| Formula | System | Method | Remark | Forward reaction barrier from the adsorbed state [eV] | Transition-state energy relative to the separated reactants [eV] | Reverse activation barrier measured from the adsorbed final state [eV] | Maximum uphill energy along the full pathway through desorption, from any state to any later one [eV] |
|---|---|---|---|---|---|---|---|
| hydroxylated α-cristobalite SiO<sub>2</sub>(101) with 4.9 single silanols per nm² | reaction O-H* + SiH(NMe2)3 → O-SiH(NMe2)2* + HNMe2 (first ligand exchange), cell cross-section 1.63 nm² parallel to the surface | HSE06-D3(BJ)//r²SCAN+rVV10 | r2SCAN+rVV10 missed its lab check on barriers | 0.51 | -0.49 | 1.04 | 0.51 |
| H-covered Si(001)-2×1 with rebonded SB steps | reaction SiH4(g) + H* → SiH3* + H2(g) (exchange with a surface group; the molecule's Si atom gives one of its own H atoms to the leaving group, and takes the surface's) at a surface Si atom that is rebonded to a step, 4.73 nm² cell | RPBE//r²SCAN+rVV10 | not checked against measurements | 2.26 | 2.39 | 2.36 | 2.39 |